First-principles data

Crystal  Space group  Functional  Result
YScZn2Sn2  P63/mmc  DFT (r2SCAN)  nearest neighbours (Zn–Zn) 2.61 Å; nearest neighbours (Zn–Sn) 2.65 Å; nearest neighbours (Sc–Zn) 2.85 Å; nearest neighbours (Y–Sn) 3.14 Å
Sc5Bi4Se  I4/mmm  r2SCAN+rVV10  shear modulus 39.7 GPa; Young's modulus 99.9 GPa; Poisson ratio 0.26; density 7.42 g/cm³; hydrostatic bulk modulus 68.6 GPa; universal anisotropy index 0.99
TaVB  Pnma  DFT (r2SCAN)  permittivity at 633 nm (ε1) 3.5; permittivity at 633 nm (ε2) 23
La3IrGa3Ge2  P-62m  DFT (r2SCAN)  states at the Fermi level 0.30 per eV per atom
RuIr  Pmmn  DFT (r2SCAN)  resistivity times mean free path along worst axis 5.76 ×10⁻¹⁶ Ω m²
Zr5Si3  I4/mcm  DFT (r2SCAN)  unscreened plasma energy of free electrons 2.65 eV; least unscreened plasma energy over polarisations 1.91 eV; lowest plasmon 17.47 eV; sunlight absorbed by an opaque piece 46 %; daylight through a 10 nm film 30 %; width of hyperbolic range 0.00 eV
SrLa5Se6  C2/m  r2SCAN+rVV10  states at the Fermi level 0.51 per eV per atom
NaVBr4  P-1  r2SCAN+U+rVV10  field gradient Vzz (Na) -0.51 ×10²¹ V/m²; field gradient's asymmetry (Na) 0.63; quadrupole coupling size (Na) 1.29 MHz; highest NQR line (Na) 0.685 MHz; field gradient Vzz (V) -7.26 ×10²¹ V/m²; field gradient's asymmetry (V) 0.60
BaLaCuTeSe2  Cmcm  r2SCAN+rVV10  hole mass (along a) 0.32 m_e; hole mass (along c) 1.3 m_e; hole mass (along b) 3.5 m_e
BaNi2Cu3  Cmcm  DFT (r2SCAN)  mean Bader basin volume (Ba) 24.9 Å³; mean Bader basin volume (Ni) 14.2 Å³; mean Bader basin volume (Cu) 15.1 Å³
ordered EuCd0.5Zn0.5  P4/mmm  DFT (r2SCAN)  states at the Fermi level per eV per atom of its element (Eu 5d) 0.59; states at the Fermi level per eV per atom of its element (Eu 4f) 0.47; states at the Fermi level per eV per atom of its element (Cd 4d) 0.007; states at the Fermi level per eV per atom of its element (Zn 3d) 0.006
SrScPt2In  I-4m2  DFT (r2SCAN)  formation energy -1.0 eV per atom
monoclinic BiScO3  -  r2SCAN + spin-orbit coupling  valence spin splitting 0.00 meV; valence spin splitting coefficient α 0.00 eV Å; conduction spin splitting 0.00 meV; conduction spin splitting coefficient α 0.00 eV Å
SrMgCr2O8  P-3m1  DFT (r2SCAN)  distance to the next valence band 0.16 eV
C9H8O4  P-1  r2SCAN + spin-orbit coupling  valence spin splitting 0.00 meV; valence spin splitting coefficient α 0.00 eV Å; conduction spin splitting 0.00 meV; conduction spin splitting coefficient α 0.00 eV Å
BaPdGe2  R-3m  DFT (r2SCAN)  reflectance (450 nm) 37 %; reflectance (550 nm) 43 %; reflectance (633 nm) 45 %; reflectance (650 nm) 45 %